Computed values

When inward diffusion of N at the Mo(100) surface (1.3 N atoms/nm², from its most stable site up to 2.15 Å deep to that 2.15 to 4.3 Å deep) is calculated with RPBE + harmonic transition-state theory on rescaled rev-vdW-DF2 geometries and vibrations (remark: the same calculation in rev-vdW-DF2 missed its lab check; run without spin, though it may be magnetic), the log₁₀(k/s⁻¹) at 200 °C is -2.0, the log₁₀(k/s⁻¹) at 300 °C is 0.7 and the log₁₀(k/s⁻¹) at 400 °C is 2.5.